Relaxed structures from a DFT study of these cases:
- an O vacancy with added 2 F near the interface of orthorhombic Hf0.5Zr0.5O2(100) on amorphous SiO2
- an O vacancy near the interface of orthorhombic Hf0.5Zr0.5O2(100) on amorphous SiO2

They can include metastable forms and reference structures, such as a clean host or a free molecule. Learned potentials proposed many of the starting structures, and made any amorphous part.

A periodic cell (F2Hf25O173Si37Zr25), relaxed in r2SCAN:
262
Lattice="11.3069 0 0 0.0483 11.343 0 0 0 25.8547" pbc="T T T"
O 9.679 8.009 0.034
O 11.187 10.281 0.04
O 6.729 1.073 0.14
O 2.872 6.012 0.174
O 4.943 7.646 0.227
O 9.302 1.878 0.253
O 0.335 6.79 0.336
O 7.26 8.837 0.254
O 4.875 4.117 0.398
O 2.449 10.926 0.365
Zr 2.425 1.853 0.942
Zr 9.108 4.128 0.936
Hf 1.088 4.976 0.937
Hf 3.558 9.302 1.052
Zr 11.294 8.621 1.205
Zr 4.647 5.838 1.3
Zr 6.834 10.7 1.258
Hf 10.46 0.623 1.431
Hf 5.914 2.78 1.352
Hf 8.23 7.408 1.415
O 8.797 10.744 1.734
O 4.254 1.596 1.767
O 10.914 3.684 1.812
O 6.597 6.199 1.858
O 1.866 8.453 1.877
O 7.692 3.326 2.42
O 2.029 3.424 2.429
O 5.322 10.092 2.393
O 0.941 1.098 2.457
O 8.901 5.614 2.582
O 9.917 7.934 2.575
O 6.488 1.03 2.735
O 3.219 5.594 2.676
O 4.163 7.926 2.657
O 11.036 10.25 2.69
O 0.707 6.124 2.938
O 5.292 4.03 3
O 7.486 8.682 2.97
O 3.013 10.731 3.028
O 9.786 1.627 3.103
Zr 4.601 0.516 3.615
Zr 0.267 2.862 3.612
Zr 2.426 7.337 3.622
Zr 7.064 5.122 3.652
Zr 9.272 9.707 3.73
Hf 7.95 1.822 4.017
Hf 3.433 4.087 4.025
Hf 10.312 6.307 4.018
Hf 5.65 8.6 3.961
Hf 1.26 10.896 3.983
O 3.493 1.993 4.451
O 10.334 4.243 4.511
O 5.824 6.539 4.465
O 1.241 8.803 4.495
O 8.09 11.111 4.522
O 0.509 1.295 5.034
O 5.066 10.347 5.029
O 7.299 3.564 5.06
O 2.756 5.824 5.132
O 9.573 8.102 5.065
O 1.683 3.565 5.233
O 8.475 5.837 5.221
O 6.181 1.306 5.332
O 3.945 8.093 5.263
O 10.717 10.394 5.277
O 4.69 4.259 5.715
O 0.187 6.528 5.721
O 6.964 8.819 5.675
O 2.474 11.09 5.721
O 9.168 2.021 5.759
Zr 2.311 1.812 6.292
Zr 9.114 4.09 6.302
Zr 4.579 6.357 6.288
Zr 0.08 8.641 6.278
Zr 6.856 10.9 6.293
Hf 10.371 0.644 6.617
Hf 8.128 7.436 6.594
Hf 3.654 9.689 6.618
Hf 5.866 2.887 6.667
Hf 1.372 5.144 6.665
O 6.437 6.237 7.108
O 1.934 8.562 7.128
O 4.142 1.746 7.186
O 10.956 3.98 7.167
O 8.686 10.842 7.17
O 0.832 1.141 7.614
O 9.897 7.966 7.649
O 7.632 3.442 7.727
O 3.155 5.665 7.702
O 5.407 10.246 7.664
O 8.789 5.699 7.848
O 11.044 10.23 7.836
O 1.999 3.404 7.947
O 4.285 7.991 7.871
O 6.533 1.171 7.983
O 0.758 6.277 8.348
O 7.517 8.575 8.329
O 9.77 1.762 8.429
O 5.245 3.961 8.427
O 3.065 10.825 8.382
Zr 6.95 5.234 8.921
Zr 2.511 7.445 8.892
Zr 9.22 9.755 8.895
Zr 4.748 0.655 8.974
Zr 0.182 2.898 8.964
Hf 10.215 6.443 9.188
Hf 1.22 10.846 9.159
Hf 5.707 8.722 9.296
Hf 7.936 1.942 9.359
Hf 3.432 4.054 9.359
O 5.706 6.627 9.688
O 1.213 8.787 9.654
O 10.322 4.375 9.832
O 3.523 1.979 9.996
O 8.272 11.288 9.965
O 0.619 1.229 10.14
O 9.61 8.175 10.242
O 2.734 5.836 10.261
O 5.158 10.479 10.266
O 7.31 3.721 10.426
O 8.419 5.996 10.41
O 10.712 10.402 10.376
O 6.191 1.477 10.642
O 1.605 3.558 10.645
O 3.899 8.221 10.559
O 11.317 6.571 11.025
O 7.025 8.963 10.951
O 4.674 4.311 11.057
O 2.258 10.855 11.136
O 9.172 2.222 11.152
Zr 2.176 1.578 11.538
Zr 9.054 4.3 11.509
Zr 4.472 6.42 11.461
Zr 0.145 8.691 11.459
Hf 10.019 0.439 11.69
Zr 6.756 10.978 11.69
Hf 8.249 7.578 11.848
Hf 1.229 5.281 11.861
Hf 5.931 3.067 12.124
O 6.405 6.382 12.172
O 1.839 8.254 12.304
Hf 3.365 9.532 12.312
O 10.867 4.006 12.547
O 8.484 11.13 12.6
O 0.268 1.502 12.667
O 3 5.846 12.82
O 9.901 8.211 12.897
O 3.481 1.005 12.973
O 8.809 5.833 13.008
O 10.994 10.355 12.964
O 5.181 10.4 13.098
O 6.099 1.284 13.153
O 4.637 7.747 13.21
O 1.891 3.296 13.294
O 7.486 3.825 13.257
Si 0.275 2.896 13.466
O 7.306 8.307 13.54
O 4.547 3.433 13.573
Si 6.131 7.245 13.592
Si 4.803 0.515 13.789
O 0.804 5.879 13.785
Si 10.345 9.306 14.034
Si 7.865 5.169 14.176
O 2.711 9.894 14.175
Si 2.287 6.164 14.318
Si 3.18 3.535 14.383
O 6.54 6.038 14.643
O 0.311 8.745 14.842
O 11.021 2.732 14.932
O 2.934 4.928 15.142
O 9.209 9.624 15.141
O 2.541 7.476 15.202
Si 1.884 8.964 15.19
O 4.749 0.669 15.414
O 2.862 2.386 15.487
O 8.772 4.985 15.503
O 0.411 0.383 16.028
Si 11.089 1.845 16.289
Si 4.102 1.836 16.365
O 5.084 3.138 16.512
O 9.476 7.374 16.508
Si 9.223 8.976 16.644
Si 9.532 5.772 16.719
O 1.805 9.598 16.701
O 9.584 1.567 16.776
O 11.057 5.23 16.838
Si 0.572 10.543 17.16
O 7.509 2.949 17.328
O 0.561 2.748 17.368
O 7.807 9.204 17.444
O 10.478 9.719 17.385
F 2.19 4.729 17.634
Si 6.069 3.546 17.723
Si 0.68 4.298 17.776
O 3.673 1.405 17.872
Si 8.589 1.965 17.958
O 6.245 5.12 18.053
O 8.846 5.394 18.133
O 0.817 0.016 18.532
O 7.91 0.665 18.617
Si 7.489 5.713 18.946
Si 7.117 8.834 18.893
O 5.556 2.767 19.044
F 9.394 2.704 19.1
O 7.44 7.292 19.168
O 5.503 8.957 19.174
Si 4.26 1.846 19.338
O 0.354 4.457 19.345
O 1.22 6.92 19.724
O 7.814 9.788 20.004
Si 0.276 10.971 19.988
O 10.014 11.222 20.043
Si 8.427 11.276 19.99
O 4.73 0.528 20.123
O 0.568 9.406 20.115
O 3.292 2.642 20.381
O 7.484 5.011 20.394
Si 1.033 5.454 20.4
O 3.097 8.69 20.386
Si 1.552 8.248 20.592
Si 4.704 8.744 20.593
O 2.498 5.027 20.9
O 5.017 4.444 21.135
O 0.887 0.492 21.163
O 7.9 0.814 21.234
Si 3.529 3.914 21.397
O 5.209 7.407 21.352
Si 6.538 4.598 21.637
Si 4.662 0.127 21.698
O 0.106 5.568 21.719
O 5.061 9.905 21.669
O 1.107 7.962 22.13
O 7.107 3.201 22.188
O 3.212 0.37 22.305
Si 7.181 1.617 22.406
Si 1.658 0.664 22.555
O 5.7 0.995 22.58
O 6.498 5.721 22.811
Si 0.449 6.662 22.866
Si 5.474 6.98 22.895
O 3.393 3.674 23.004
O 1.406 2.149 23.146
O 4.093 6.651 23.657
O 10.404 6.848 23.718
O 1.209 10.935 23.675
O 8.069 1.414 23.752
O 6.185 8.177 23.751
O 1.61 6.205 23.878
Si 2.525 2.863 24.118
Si 2.833 6.939 24.671
O 3.319 1.74 24.95
O 2.67 8.473 25.153
Si 5.884 8.664 25.247
Si 7.921 1.911 25.259
Si 10.187 6.469 25.29
Si 1.136 11.111 25.263
O 1.881 3.597 25.472
O 10.682 4.814 25.512
O 7.437 3.414 25.628
O 5.21 10.095 25.613
O 0.595 1.239 25.784
O 8.639 5.915 25.821

A periodic cell (F2Hf25O173Si37Zr25), relaxed in r2SCAN:
262
Lattice="11.3069 0 0 0.0483 11.343 0 0 0 25.8547" pbc="T T T"
O 11.182 10.273 0.022
O 6.731 1.06 0.148
O 2.885 6.005 0.165
O 4.952 7.652 0.232
O 9.307 1.862 0.258
O 0.356 6.777 0.299
O 7.271 8.841 0.251
O 4.892 4.119 0.389
O 2.443 10.911 0.355
Zr 9.117 4.108 0.929
Zr 2.419 1.838 0.961
Hf 1.099 4.978 0.963
Hf 3.552 9.289 1.046
Zr 11.294 8.604 1.172
Hf 5.914 2.772 1.344
Zr 4.648 5.834 1.3
Zr 6.832 10.692 1.274
Hf 10.463 0.608 1.434
Hf 8.238 7.388 1.381
O 8.798 10.735 1.736
O 4.255 1.594 1.775
O 10.917 3.674 1.821
O 6.605 6.191 1.843
O 1.859 8.439 1.869
O 7.687 3.315 2.414
O 5.317 10.079 2.403
O 0.934 1.084 2.463
O 2.025 3.403 2.453
O 9.913 7.922 2.541
O 8.902 5.601 2.57
O 6.483 1.018 2.74
O 3.196 5.579 2.658
O 4.159 7.911 2.653
O 11.038 10.23 2.679
O 0.696 6.118 2.927
O 5.286 4.033 2.992
O 7.486 8.665 2.958
O 3.006 10.726 3.023
O 9.781 1.615 3.104
Zr 4.594 0.506 3.619
Zr 0.258 2.85 3.621
Zr 7.063 5.113 3.642
Zr 2.423 7.328 3.619
Zr 9.267 9.694 3.715
Hf 7.945 1.811 4.017
Hf 3.428 4.076 4.021
Hf 10.302 6.298 4.009
Hf 5.65 8.588 3.957
Hf 1.253 10.882 3.982
O 3.493 1.985 4.458
O 10.328 4.238 4.512
O 5.818 6.526 4.457
O 1.238 8.791 4.492
O 8.086 11.096 4.52
O 0.502 1.281 5.037
O 9.569 8.088 5.048
O 5.061 10.335 5.032
O 7.292 3.555 5.054
O 2.75 5.812 5.123
O 1.677 3.554 5.239
O 8.467 5.828 5.215
O 6.179 1.294 5.338
O 3.94 8.082 5.258
O 10.71 10.382 5.272
O 4.683 4.25 5.717
O 0.181 6.519 5.714
O 6.959 8.808 5.67
O 2.469 11.079 5.718
O 9.163 2.013 5.757
Zr 2.303 1.8 6.294
Zr 9.102 4.082 6.301
Zr 4.571 6.346 6.285
Zr 0.071 8.63 6.273
Zr 6.848 10.888 6.292
Hf 10.362 0.632 6.615
Hf 8.12 7.425 6.59
Hf 3.648 9.678 6.615
Hf 5.854 2.877 6.668
Hf 1.361 5.135 6.662
O 6.429 6.229 7.104
O 1.925 8.553 7.125
O 4.133 1.738 7.19
O 10.944 3.974 7.167
O 8.676 10.835 7.171
O 0.821 1.131 7.614
O 9.886 7.957 7.642
O 7.618 3.435 7.725
O 3.142 5.658 7.699
O 5.399 10.237 7.668
O 8.779 5.69 7.846
O 11.032 10.22 7.834
O 4.277 7.981 7.865
O 6.519 1.163 7.993
O 1.985 3.396 7.951
O 0.745 6.268 8.347
O 7.507 8.564 8.326
O 9.755 1.758 8.427
O 5.231 3.955 8.43
O 3.055 10.816 8.38
Zr 6.937 5.226 8.921
Zr 2.5 7.437 8.887
Zr 9.208 9.748 8.895
Zr 4.735 0.645 8.98
Zr 0.165 2.892 8.964
Hf 10.204 6.434 9.187
Hf 1.208 10.838 9.156
Hf 5.697 8.713 9.295
Hf 7.923 1.935 9.364
Hf 3.417 4.046 9.36
O 5.688 6.615 9.685
O 1.2 8.777 9.65
O 10.303 4.368 9.834
O 3.508 1.975 9.993
O 8.268 11.285 9.97
O 0.599 1.222 10.138
O 9.6 8.167 10.241
O 2.715 5.83 10.268
O 5.138 10.467 10.275
O 7.291 3.714 10.428
O 8.403 5.993 10.408
O 10.701 10.392 10.375
O 3.883 8.21 10.544
O 6.177 1.466 10.658
O 1.586 3.553 10.652
O 7.019 8.964 10.944
O 11.3 6.558 11.03
O 4.651 4.303 11.065
O 2.246 10.853 11.127
O 9.161 2.221 11.154
Zr 2.157 1.576 11.536
Zr 9.036 4.295 11.509
Zr 4.45 6.412 11.459
Zr 0.135 8.681 11.458
Hf 10.006 0.435 11.684
Zr 6.738 10.975 11.707
Hf 8.239 7.58 11.845
Hf 1.217 5.276 11.876
Hf 5.895 3.056 12.14
O 6.386 6.401 12.163
O 1.834 8.24 12.29
Hf 3.359 9.524 12.29
O 10.844 4.007 12.565
O 8.47 11.138 12.604
O 0.254 1.505 12.662
O 2.997 5.822 12.847
O 9.888 8.213 12.903
O 3.465 1.022 12.964
O 8.777 5.835 13.007
O 10.985 10.354 12.959
O 5.155 10.403 13.098
O 6.068 1.284 13.18
O 4.614 7.766 13.186
O 1.873 3.307 13.306
O 7.446 3.831 13.253
Si 0.261 2.892 13.474
O 7.288 8.325 13.533
O 4.523 3.45 13.601
Si 6.107 7.271 13.576
Si 4.766 0.512 13.803
O 0.79 5.888 13.796
Si 10.345 9.309 14.037
Si 7.811 5.181 14.159
O 2.702 9.898 14.15
Si 2.273 6.155 14.335
Si 3.152 3.545 14.408
O 6.493 6.059 14.629
O 0.32 8.747 14.832
O 11.03 2.703 14.945
O 2.886 4.925 15.199
O 2.556 7.478 15.189
Si 1.895 8.961 15.171
O 9.228 9.641 15.161
O 4.653 0.643 15.422
O 2.833 2.398 15.508
O 8.698 4.988 15.495
O 0.429 0.34 16.034
F 7.291 0.763 16.102
Si 11.113 1.801 16.289
Si 4.065 1.831 16.384
O 9.54 7.37 16.435
O 5.091 3.102 16.534
Si 9.437 5.781 16.712
Si 9.26 8.96 16.651
O 1.839 9.569 16.69
O 9.614 1.561 16.791
O 10.864 5.065 17.004
Si 8.094 1.506 17.233
Si 0.615 10.508 17.171
O 0.595 2.681 17.387
O 7.538 3.004 17.39
O 10.514 9.693 17.405
O 7.857 9.16 17.484
Si 6.061 3.541 17.759
O 3.617 1.435 17.896
Si 11.279 3.97 18.124
O 6.146 5.117 18.122
O 8.684 5.577 18.108
O 0.961 11.303 18.538
O 7.874 0.675 18.581
F 10.043 3.449 18.965
Si 7.372 5.781 18.989
Si 7.14 8.906 18.951
O 5.542 2.736 19.057
O 1.021 4.552 19.171
O 5.537 9.149 19.245
O 7.276 7.347 19.282
Si 4.206 1.879 19.36
O 1.456 7.079 19.72
Si 8.432 0.029 19.946
O 10.023 0.067 19.965
O 7.938 9.847 20.009
Si 0.312 11.035 19.994
O 4.634 0.552 20.149
O 0.513 9.466 20.239
Si 1.359 5.587 20.337
O 3.277 2.728 20.408
O 7.519 5.044 20.409
O 3.122 8.96 20.504
Si 1.612 8.387 20.666
Si 4.742 8.909 20.663
O 2.785 5.223 20.975
O 0.958 0.562 21.149
O 7.933 0.906 21.189
O 5.162 4.299 21.243
O 5.174 7.514 21.369
Si 3.624 3.946 21.461
O 0.289 5.597 21.567
Si 4.687 0.234 21.741
Si 6.658 4.622 21.703
O 5.173 10.031 21.76
O 1.16 7.982 22.174
O 7.344 3.294 22.295
O 3.251 0.441 22.394
Si 7.261 1.692 22.401
O 5.726 1.198 22.518
Si 1.681 0.709 22.572
O 6.546 5.811 22.799
Si 0.511 6.625 22.814
Si 5.484 7.036 22.889
O 3.4 3.698 23.052
O 1.403 2.182 23.181
O 4.126 6.653 23.663
O 10.442 6.735 23.653
O 1.204 10.958 23.66
O 8.086 1.353 23.761
O 6.187 8.227 23.753
O 1.649 6.164 23.851
Si 2.534 2.876 24.153
Si 2.848 6.924 24.658
O 3.324 1.742 24.974
O 2.673 8.458 25.142
Si 10.21 6.431 25.25
Si 7.929 1.884 25.259
Si 5.887 8.679 25.256
Si 1.132 11.11 25.253
O 1.893 3.592 25.515
O 10.701 4.787 25.521
O 7.446 3.391 25.613
O 5.211 10.104 25.632
O 0.594 1.232 25.79
O 8.654 5.889 25.797
O 9.694 7.977 25.83

A periodic cell (F2Hf25O173Si37Zr25, charge +2), relaxed in r2SCAN:
262
Lattice="11.3069 0 0 0.0483 11.343 0 0 0 25.8547" pbc="T T T"
O 9.691 8.001 0.036
O 11.194 10.283 0.05
O 6.729 1.078 0.143
O 2.866 5.998 0.135
O 4.93 7.66 0.249
O 9.299 1.89 0.266
O 0.342 6.792 0.343
O 7.259 8.838 0.258
O 2.467 10.943 0.335
O 4.874 4.143 0.393
Zr 2.402 1.855 0.979
Zr 9.1 4.12 0.953
Hf 1.083 4.985 0.996
Hf 3.596 9.365 1.137
Zr 11.306 8.627 1.214
Hf 5.908 2.785 1.347
Zr 4.654 5.858 1.311
Zr 6.842 10.709 1.254
Hf 10.455 0.625 1.432
Hf 8.227 7.407 1.422
O 8.798 10.744 1.734
O 4.245 1.602 1.773
O 10.913 3.682 1.825
O 6.599 6.2 1.86
O 1.886 8.459 1.867
O 7.681 3.326 2.427
O 2.019 3.413 2.446
O 5.329 10.092 2.402
O 0.939 1.092 2.462
O 3.177 5.59 2.637
O 8.896 5.613 2.588
O 9.918 7.934 2.574
O 6.48 1.036 2.734
O 4.168 7.921 2.685
O 11.037 10.248 2.693
O 0.696 6.129 2.934
O 5.28 4.052 2.988
O 7.489 8.673 2.982
O 3.017 10.714 2.99
O 9.783 1.624 3.108
Zr 4.615 0.522 3.631
Zr 0.251 2.856 3.636
Zr 2.43 7.33 3.642
Zr 7.064 5.119 3.661
Zr 9.272 9.706 3.735
Hf 7.948 1.82 4.024
Hf 3.431 4.086 4.017
Hf 10.302 6.311 4.027
Hf 5.662 8.593 3.983
Hf 1.261 10.893 3.987
O 3.494 1.992 4.447
O 10.333 4.247 4.518
O 5.826 6.536 4.471
O 1.248 8.803 4.488
O 8.083 11.108 4.524
O 0.51 1.287 5.04
O 5.065 10.345 5.038
O 7.296 3.561 5.064
O 2.761 5.816 5.115
O 9.57 8.102 5.069
O 1.682 3.559 5.236
O 8.474 5.836 5.228
O 6.172 1.303 5.329
O 3.944 8.086 5.28
O 10.723 10.392 5.276
O 4.687 4.253 5.71
O 0.198 6.533 5.714
O 6.961 8.819 5.693
O 2.488 11.088 5.705
O 9.17 2.019 5.758
Zr 2.315 1.809 6.298
Zr 9.109 4.088 6.312
Zr 4.583 6.347 6.295
Zr 0.073 8.64 6.283
Zr 6.854 10.903 6.302
Hf 10.37 0.642 6.622
Hf 8.127 7.431 6.604
Hf 3.656 9.688 6.629
Hf 5.861 2.886 6.672
Hf 1.367 5.138 6.661
O 6.439 6.235 7.113
O 1.927 8.571 7.134
O 4.142 1.744 7.198
O 10.953 3.982 7.171
O 8.686 10.839 7.17
O 0.835 1.136 7.617
O 7.629 3.439 7.73
O 3.148 5.665 7.69
O 9.895 7.963 7.652
O 5.412 10.242 7.691
O 11.042 10.225 7.839
O 1.997 3.402 7.948
O 8.79 5.695 7.856
O 4.282 7.99 7.882
O 6.528 1.167 7.983
O 0.757 6.28 8.342
O 7.515 8.572 8.347
O 9.77 1.76 8.43
O 5.245 3.97 8.422
O 3.066 10.829 8.377
Zr 6.95 5.229 8.927
Zr 2.507 7.431 8.887
Zr 9.217 9.757 8.895
Zr 4.749 0.648 8.989
Zr 0.182 2.901 8.967
Hf 10.22 6.439 9.192
Hf 1.221 10.859 9.154
Hf 5.702 8.721 9.305
Hf 7.935 1.936 9.358
Hf 3.435 4.046 9.357
O 5.71 6.636 9.691
O 1.225 8.791 9.67
O 10.341 4.383 9.848
O 3.529 1.979 9.999
O 8.257 11.276 9.963
O 0.608 1.235 10.149
O 9.615 8.174 10.247
O 2.74 5.827 10.253
O 5.105 10.465 10.328
O 7.313 3.714 10.424
O 8.427 5.989 10.412
O 10.711 10.404 10.376
O 6.192 1.466 10.643
O 1.613 3.55 10.644
O 3.888 8.216 10.56
O 0.042 6.593 11.025
O 7.022 8.963 10.967
O 9.172 2.216 11.15
O 4.684 4.313 11.054
O 2.259 10.875 11.1
Zr 2.178 1.585 11.542
Zr 9.052 4.292 11.52
Zr 4.479 6.408 11.462
Zr 0.127 8.711 11.457
Hf 10.04 0.451 11.693
Zr 6.773 10.986 11.708
Hf 8.255 7.562 11.837
Hf 1.226 5.265 11.852
Hf 5.935 3.063 12.127
O 6.413 6.378 12.171
Hf 3.449 9.595 12.219
O 1.888 8.312 12.285
O 10.871 4.001 12.549
O 8.504 11.136 12.606
O 0.275 1.495 12.676
O 2.99 5.856 12.806
O 9.893 8.206 12.891
O 3.49 0.94 12.955
O 8.812 5.831 13.009
O 10.996 10.334 12.958
O 5.211 10.386 13.136
O 6.107 1.279 13.155
O 4.645 7.748 13.194
O 1.889 3.289 13.296
O 7.484 3.829 13.255
Si 0.271 2.89 13.478
O 7.301 8.322 13.53
O 4.529 3.402 13.554
Si 6.131 7.242 13.59
Si 4.818 0.511 13.807
O 0.807 5.897 13.775
Si 10.335 9.293 14.039
O 2.664 9.86 14.082
Si 7.875 5.167 14.185
Si 2.295 6.161 14.314
Si 3.176 3.519 14.389
O 6.555 6.052 14.645
O 0.311 8.715 14.82
O 11.001 2.734 14.933
O 2.944 4.924 15.127
O 9.209 9.617 15.143
O 2.558 7.475 15.188
Si 1.879 8.947 15.164
O 4.74 0.668 15.423
O 2.854 2.373 15.487
O 8.778 4.979 15.505
O 0.4 0.386 16.011
Si 11.069 1.843 16.292
Si 4.094 1.838 16.382
O 5.069 3.143 16.512
O 9.482 7.371 16.498
O 1.831 9.627 16.646
Si 9.537 5.77 16.725
Si 9.236 8.971 16.655
O 9.568 1.558 16.777
O 11.062 5.226 16.829
Si 0.588 10.552 17.143
O 7.492 2.946 17.322
O 0.553 2.739 17.363
O 10.511 9.704 17.367
O 7.829 9.212 17.456
F 2.194 4.713 17.61
Si 6.059 3.554 17.725
Si 0.683 4.29 17.766
O 3.662 1.408 17.884
Si 8.574 1.969 17.96
O 6.244 5.128 18.046
O 8.846 5.398 18.134
O 0.85 0.009 18.517
O 7.898 0.672 18.628
Si 7.487 5.719 18.944
Si 7.134 8.845 18.905
O 5.538 2.785 19.048
F 9.384 2.719 19.091
O 7.439 7.298 19.169
O 5.52 8.987 19.179
Si 4.248 1.859 19.35
O 0.362 4.454 19.333
O 1.212 6.932 19.706
O 7.844 9.791 20.015
Si 0.294 10.982 19.972
Si 8.445 11.284 19.992
O 10.036 11.256 20.017
O 4.716 0.545 20.142
O 0.569 9.415 20.116
O 3.276 2.657 20.391
O 7.477 5.015 20.391
Si 1.028 5.465 20.378
O 3.103 8.692 20.375
Si 1.555 8.254 20.576
Si 4.708 8.761 20.585
O 2.494 5.056 20.897
O 0.922 0.495 21.15
O 7.929 0.818 21.245
O 5.013 4.452 21.156
O 5.222 7.422 21.343
Si 3.518 3.937 21.391
Si 6.541 4.601 21.637
Si 4.67 0.138 21.713
O 0.089 5.575 21.692
O 5.047 9.912 21.68
O 1.116 7.962 22.121
O 7.112 3.207 22.195
O 3.234 0.398 22.359
Si 7.198 1.623 22.404
Si 1.667 0.656 22.551
O 5.723 0.992 22.591
O 6.504 5.73 22.814
Si 0.439 6.663 22.834
Si 5.491 6.993 22.878
O 3.355 3.709 23.005
O 1.4 2.125 23.187
O 4.094 6.673 23.636
O 10.404 6.845 23.71
O 1.208 10.922 23.67
O 8.084 1.428 23.757
O 6.179 8.184 23.763
O 1.597 6.191 23.851
Si 2.509 2.889 24.115
Si 2.824 6.917 24.622
O 3.361 1.815 24.98
O 2.638 8.431 25.191
Si 7.922 1.919 25.257
Si 10.193 6.463 25.273
Si 5.875 8.665 25.256
Si 1.132 11.113 25.253
O 1.859 3.604 25.488
O 10.694 4.817 25.535
O 7.43 3.419 25.644
O 5.2 10.097 25.635
O 0.6 1.242 25.786
O 8.652 5.911 25.825
